{"compound": "tetragonal La2MgRh3Ge4", "space_group": "#115", "method": "DFT-r2SCAN", "mean La Bader volume [Å³]": 21.6, "mean Mg Bader volume [Å³]": 6.2, "mean Rh Bader volume [Å³]": 21.6, "mean Ge Bader volume [Å³]": 20.1}
{"compound": "monoclinic Ba2Mo3O10", "space_group": "#12", "method": "r2SCAN+U", "mean Ba Bader volume [Å³]": 22.8, "mean Mo Bader volume [Å³]": 9.2, "mean O Bader volume [Å³]": 13.1}
{"compound": "monoclinic Ba2Zn2As3", "space_group": "#12", "method": "r2SCAN+rVV10", "mean Ba Bader volume [Å³]": 27.1, "mean Zn Bader volume [Å³]": 16.3, "mean As Bader volume [Å³]": 32.1}
{"compound": "rhombohedral CaPtO3", "space_group": "#148", "method": "DFT-r2SCAN", "mean Ca Bader volume [Å³]": 11.7, "mean Pt Bader volume [Å³]": 13.1, "mean O Bader volume [Å³]": 13.0}
{"compound": "Y2CoRuO6", "space_group": "P21/c", "method": "r2SCAN+U", "mean Y Bader volume [Å³]": 11.9, "mean Co Bader volume [Å³]": 8.6, "mean Ru Bader volume [Å³]": 10.5, "mean O Bader volume [Å³]": 11.9}
{"compound": "orthorhombic C7H9N", "space_group": "#43", "method": "r2SCAN+rVV10", "mean C Bader volume [Å³]": 10.6, "mean H Bader volume [Å³]": 6.9, "mean N Bader volume [Å³]": 15.1}
{"compound": "rhombohedral Sr5InAl8", "space_group": "#166", "method": "DFT-r2SCAN", "mean Sr Bader volume [Å³]": 21.0, "mean In Bader volume [Å³]": 31.3, "mean Al Bader volume [Å³]": 28.0}
{"compound": "triclinic C26H36B10O8", "space_group": "#2", "method": "r2SCAN+rVV10", "mean C Bader volume [Å³]": 8.8, "mean H Bader volume [Å³]": 7.7, "mean B Bader volume [Å³]": 5.6, "mean O Bader volume [Å³]": 15.5}
{"compound": "orthorhombic C5H7CdCl2NO2", "space_group": "#19", "method": "r2SCAN+rVV10", "mean N Bader volume [Å³]": 9.6, "mean H Bader volume [Å³]": 5.0, "mean Cd Bader volume [Å³]": 15.3, "mean C Bader volume [Å³]": 11.3, "mean O Bader volume [Å³]": 15.5, "mean Cl Bader volume [Å³]": 31.2}
{"compound": "tetragonal La4Mn3Sb8", "space_group": "#121", "method": "r2SCAN+rVV10", "mean La Bader volume [Å³]": 23.5, "mean Mn Bader volume [Å³]": 16.0, "mean Sb Bader volume [Å³]": 34.4}
{"compound": "monoclinic K7Fe4Te8", "space_group": "#9", "method": "r2SCAN+rVV10", "mean K Bader volume [Å³]": 23.5, "mean Fe Bader volume [Å³]": 13.9, "mean Te Bader volume [Å³]": 52.0}
{"compound": "La7Ge3", "space_group": "P63mc", "method": "DFT-r2SCAN", "mean La Bader volume [Å³]": 30.5, "mean Ge Bader volume [Å³]": 35.7}
{"compound": "hexagonal Ca5Pb3", "space_group": "#186", "method": "DFT-r2SCAN", "mean Ca Bader volume [Å³]": 17.5, "mean Pb Bader volume [Å³]": 59.6}
{"compound": "hexagonal La10In3Sn3", "space_group": "#189", "method": "DFT-r2SCAN", "mean La Bader volume [Å³]": 29.7, "mean In Bader volume [Å³]": 43.8, "mean Sn Bader volume [Å³]": 43.3}
{"compound": "trigonal Ba2Zn2Ga2Cr7Sn2O22", "space_group": "#164", "method": "r2SCAN+U", "mean Ba Bader volume [Å³]": 22.8, "mean Zn Bader volume [Å³]": 10.5, "mean Ga Bader volume [Å³]": 8.7, "mean Cr Bader volume [Å³]": 7.4, "mean Sn Bader volume [Å³]": 9.9, "mean O Bader volume [Å³]": 12.3}
{"compound": "cubic SrCd3Ti4O12", "space_group": "#204", "method": "DFT-r2SCAN", "mean Sr Bader volume [Å³]": 14.6, "mean Cd Bader volume [Å³]": 13.7, "mean Ti Bader volume [Å³]": 6.8, "mean O Bader volume [Å³]": 11.8}
{"compound": "LaYInGa", "space_group": "F-43m", "method": "DFT-r2SCAN", "mean La Bader volume [Å³]": 24.8, "mean Y Bader volume [Å³]": 18.8, "mean In Bader volume [Å³]": 33.8, "mean Ga Bader volume [Å³]": 30.2}
{"compound": "rhombohedral Sr3Pd7Ag2", "space_group": "#166", "method": "DFT-r2SCAN", "mean Sr Bader volume [Å³]": 18.1, "mean Pd Bader volume [Å³]": 20.9, "mean Ag Bader volume [Å³]": 18.9}
{"compound": "hexagonal LaSc6Zr2", "space_group": "#187", "method": "DFT-r2SCAN", "mean La Bader volume [Å³]": 32.1, "mean Sc Bader volume [Å³]": 21.5, "mean Zr Bader volume [Å³]": 34.4}
{"compound": "Sc2AsTe", "space_group": "R3m", "method": "DFT-r2SCAN", "mean Sc Bader volume [Å³]": 12.0, "mean As Bader volume [Å³]": 31.1, "mean Te Bader volume [Å³]": 36.8}
{"compound": "orthorhombic La2RuGe3", "space_group": "#69", "method": "DFT-r2SCAN", "mean La Bader volume [Å³]": 22.6, "mean Ru Bader volume [Å³]": 24.2, "mean Ge Bader volume [Å³]": 23.0}
{"compound": "rhombohedral Mg16IrAl12", "space_group": "#160", "method": "DFT-r2SCAN", "mean Mg Bader volume [Å³]": 7.9, "mean Ir Bader volume [Å³]": 39.1, "mean Al Bader volume [Å³]": 32.5}
{"compound": "ZnFeSi4O10", "space_group": "P4/ncc", "method": "r2SCAN+U", "mean Zn Bader volume [Å³]": 9.6, "mean Fe Bader volume [Å³]": 14.2, "mean Si Bader volume [Å³]": 2.7, "mean O Bader volume [Å³]": 15.8}
{"compound": "Ti6MnGa3", "space_group": "P21/m", "method": "DFT-r2SCAN", "mean Ti Bader volume [Å³]": 12.1, "mean Mn Bader volume [Å³]": 19.1, "mean Ga Bader volume [Å³]": 20.6}
{"compound": "orthorhombic CoMoTeO6", "space_group": "#18", "method": "r2SCAN+U+rVV10", "mean Co Bader volume [Å³]": 9.5, "mean Mo Bader volume [Å³]": 10.0, "mean Te Bader volume [Å³]": 15.2, "mean O Bader volume [Å³]": 13.5}
{"compound": "monoclinic Mn2PdO6", "space_group": "#12", "method": "r2SCAN+U+rVV10", "mean Mn Bader volume [Å³]": 6.9, "mean Pd Bader volume [Å³]": 11.0, "mean O Bader volume [Å³]": 12.1}
{"compound": "rhombohedral CaLaPS", "space_group": "#160", "method": "r2SCAN+rVV10", "mean Ca Bader volume [Å³]": 14.0, "mean La Bader volume [Å³]": 21.7, "mean P Bader volume [Å³]": 34.4, "mean S Bader volume [Å³]": 32.6}
{"compound": "tetragonal IrAl3", "space_group": "#136", "method": "DFT-r2SCAN", "mean Ir Bader volume [Å³]": 41.0, "mean Al Bader volume [Å³]": 9.2}
{"compound": "cubic lead scandium tantalate", "method": "DFT-r2SCAN", "mean Pb Bader volume [Å³]": 20.2, "mean Sc Bader volume [Å³]": 8.0, "mean Ta Bader volume [Å³]": 8.7, "mean O Bader volume [Å³]": 12.9}
{"compound": "monoclinic Na2Sc2TcO6", "space_group": "#12", "method": "DFT-r2SCAN", "mean Na Bader volume [Å³]": 8.4, "mean Sc Bader volume [Å³]": 8.3, "mean Tc Bader volume [Å³]": 11.1, "mean O Bader volume [Å³]": 15.5}
{"compound": "monoclinic Rb5Zr2F13", "space_group": "#12", "method": "DFT-r2SCAN", "mean Rb Bader volume [Å³]": 25.8, "mean Zr Bader volume [Å³]": 9.8, "mean F Bader volume [Å³]": 16.2}
{"compound": "cubic TiCrRhZn", "space_group": "#216", "method": "DFT-r2SCAN", "mean Ti Bader volume [Å³]": 10.0, "mean Cr Bader volume [Å³]": 12.8, "mean Rh Bader volume [Å³]": 20.3, "mean Zn Bader volume [Å³]": 13.1}